CrFeCoRu (space group Pmm2) (4 + 4 superlattice) was studied in MACE-MPA-0 (machine-learned potential), where its formation energy from the elements equals 0.09 eV per atom.
Ti2Rh (space group C2/m) was studied in PBEsol, where its formation energy from the elements equals -0.51 eV per atom.
Within rSCAN, Pt2Mg3Ag3 (space group R-3m) (SL with (m, n) = (1, 1)) is found to have a formation energy from the elements of -0.36 eV per atom.
Within MS-B86bl, ZnPd3Cu2 (space group P-3m1) (remark: doubtful: it includes the strain energy of another functional's geometry) is found to have a formation energy from the elements of -0.31 eV per atom.
NaCaSb (space group F-43m) was studied in vdW-DF (remark: doubtful: it includes the strain energy of another functional's geometry), where its formation energy from the elements equals -0.87 eV per atom.
Within WC, ZrTiSiGe (space group Pmm2) (SL with (m, n) = (2, 2)) is found to have a formation energy from the elements of -0.58 eV per atom.
Within SevenNet-0 (machine-learned potential), TiZnMg2 (space group P4/mmm) is found to have a formation energy from the elements of 0.04 eV per atom.
KBaP (space group F-43m) was studied in vdW-DF-cx, where its formation energy from the elements equals -0.72 eV per atom.
ZnSnTe2 (space group R-3m) (SL with (m, n) = (1, 1)) was studied in SG4, where its formation energy from the elements equals -0.23 eV per atom.
Within vdW-DF-cx, LaGaSe2 (space group Pmn2_1) (remark: doubtful: it includes the strain energy of another functional's geometry) is found to have a formation energy from the elements of -1.46 eV per atom.
Ga2BiAs (space group P-4m2) was studied in r2SCAN, where its formation energy from the elements equals -0.17 eV per atom.
LaCePt8 (space group P4/mmm) (SL with (m, n) = (1, 1)) was studied in r2SCAN, where its formation energy from the elements equals -0.60 eV per atom.
Cs2NiRhS4 (space group P2/m) (SL with (m, n) = (1, 1)) was studied in WC (remark: doubtful: it includes the strain energy of another functional's geometry), where its formation energy from the elements equals -0.64 eV per atom.
RbAlBiH (space group R3m) was studied in r2SCAN+D4 (remark: doubtful: it includes the strain energy of another functional's geometry), where its formation energy from the elements equals -0.31 eV per atom.
Pb3SnS4 (space group Pmm2) was studied in WC, where its formation energy from the elements equals -0.62 eV per atom.
Within LAK, Ca6Mg2CN (space group P4/mmm) (SL with (m, n) = (1, 1)) (remark: doubtful: it includes the strain energy of another functional's geometry) is found to have a formation energy from the elements of -0.14 eV per atom.
NiAs-type SnCu was studied in r2SCAN, where its formation energy from the elements equals 0.01 eV per atom.
Within PET-OMat-S (machine-learned potential), a nanosheet of tantalum(IV) selenide (remark: doubtful: it includes the strain energy of another functional's geometry) is found to have a formation energy from the elements of -0.79 eV per atom.
Within PBEsol, KRbInCuCl6 (space group R-3m) (SL with (m, n) = (2, 2)) is found to have a formation energy from the elements of -1.38 eV per atom.
BaCoRhP2 (space group I-4m2) was studied in PBEsol, where its formation energy from the elements equals -0.91 eV per atom.
Within MS-B86bl, PdPtZn2O4 (space group R-3m) (SL with (m, n) = (1, 1)) (remark: doubtful: it includes the strain energy of another functional's geometry) is found to have a formation energy from the elements of -0.60 eV per atom.
Sc4Au2TlCd (space group P4/mmm) (SL with (m, n) = (1, 1)) was studied in TM (remark: doubtful: it includes the strain energy of another functional's geometry), where its formation energy from the elements equals -0.51 eV per atom.
BaAg2SbAs (space group P4/mmm) (SL with (m, n) = (2, 2)) was studied in r2SCAN, where its formation energy from the elements equals -0.57 eV per atom.
Within LDA, monoclinic yttrium orthoniobate (remark: doubtful: it includes the strain energy of another functional's geometry) is found to have a formation energy from the elements of -3.60 eV per atom.